LAK on r²SCAN geometries predicts that an In atom (bonded to 5 O; 2.79 Å from the defect) at interstitial H (charge -1; as a hydroxyl; nearest metals In at 2.7 Å, In at 2.8 Å, Ga at 3.2 Å, In at 3.5 Å and Zn at 3.5 Å) in amorphous phase of InGaZnO<sub>4</sub> (270 K/ps quench) (remark: such values missed their lab check, which had only other elements; a learned potential made the glass; it may ionize in a larger cell; metals trap two of the electrons, and in HSE06 such forms are almost never as stable as charge +1) has a C_Q (e²qQ/h) of ¹¹⁵In of -170 MHz.